1. rhombohedral BaLa<sub>2</sub>Fe (space group R3m, rhombohedral): rev-vdW-DF2 density of electronic states g(E) within roughly 0.2 eV on either side of the Fermi level 1.009 states/eV per atom, average electron speed at the Fermi level 2.279 10⁵ m/s
2. cubic InGa<sub>2</sub> (space group Fd-3m, cubic): LDA (VWN) density of electronic states g(E) within roughly 0.2 eV on either side of the Fermi level 0.438 states/eV per atom
3. monoclinic HfMnAu<sub>4</sub> (space group C2/m, monoclinic), [010]–[100] shear strain: +4.5%: HISS density of electronic states g(E) within roughly 0.2 eV on either side of the Fermi level 0.258 states/eV per atom, spin polarization near the Fermi level 12.67 %, maximum local spin moment 4.604 μB, elastic strain energy 8.966 meV/atom, τ 3.530 GPa
4. tetragonal CuAuIn<sub>4</sub> (space group P4/mmm, tetragonal): HSE06 hybrid DFT density of electronic states g(E) within roughly 0.2 eV on either side of the Fermi level 0.296 states/eV per atom
5. trigonal NiPtSb<sub>2</sub> (space group P-3m1, trigonal): DFT-LDA density of electronic states g(E) within roughly 0.2 eV on either side of the Fermi level 0.535 states/eV per atom, average electron speed at the Fermi level 6.547 10⁵ m/s
6. T′-La<sub>2</sub>CuO<sub>4</sub>, -2.25% (100) biaxial strain: GGA-PBEsol density of electronic states g(E) within roughly 0.2 eV on either side of the Fermi level 0.186 states/eV per atom, elastic strain energy 9.475 meV/atom, average in-plane stress (tensile positive) -5.006 GPa
7. rhombohedral Zr<sub>3</sub>C<sub>2</sub> (space group R-3m, rhombohedral), in the Ta<sub>3</sub>C<sub>2</sub> lattice: r2SCAN+rVV10 density of electronic states g(E) within roughly 0.2 eV on either side of the Fermi level 0.365 states/eV per atom
8. tetragonal Ta<sub>2</sub>Pd (space group I4/mcm, tetragonal): MS-PBEl density of electronic states g(E) within roughly 0.2 eV on either side of the Fermi level 0.910 states/eV per atom
9. Cu3Au-type TiIr<sub>3</sub>, at 20 gigapascals: HSE06 hybrid DFT density of electronic states g(E) within roughly 0.2 eV on either side of the Fermi level 0.454 states/eV per atom, average electron speed at the Fermi level 6.137 10⁵ m/s
10. rhombohedral TaSiCSn (space group R3m, rhombohedral): r2SCAN meta-GGA density of electronic states g(E) within roughly 0.2 eV on either side of the Fermi level 0.666 states/eV per atom, average electron speed at the Fermi level 3.516 10⁵ m/s
11. trigonal V<sub>6</sub>N<sub>2</sub>O (space group P-31m, trigonal): WC density of electronic states g(E) within roughly 0.2 eV on either side of the Fermi level 0.734 states/eV per atom
12. rhombohedral ordered InP<sub>0.2</sub>Sb<sub>0.8</sub> (space group R3m, rhombohedral): DFT-LDA density of electronic states g(E) within roughly 0.2 eV on either side of the Fermi level 0.051 states/eV per atom
13. cubic ZrPd<sub>2</sub>In (space group Fm-3m, cubic): DFT-LDA density of electronic states g(E) within roughly 0.2 eV on either side of the Fermi level 0.665 states/eV per atom, average electron speed at the Fermi level 3.920 10⁵ m/s
14. trigonal NbVN<sub>2</sub> (space group P3m1, trigonal): HISS+SOC density of electronic states g(E) within roughly 0.2 eV on either side of the Fermi level 0.157 states/eV per atom, average electron speed at the Fermi level 5.629 10⁵ m/s
15. MgAgSe2O6 (space group C2/m), +2.4% uniaxial strain along [100]: HSE06 hybrid DFT density of electronic states g(E) within roughly 0.2 eV on either side of the Fermi level 0.161 states/eV per atom, elastic strain energy 0.754 meV/atom, tension-positive uniaxial stress 0.686 GPa
16. cubic Mg<sub>6</sub>Bi<sub>2</sub>N (space group Fm-3m, cubic): rev-vdW-DF2 density of electronic states g(E) within roughly 0.2 eV on either side of the Fermi level 0.320 states/eV per atom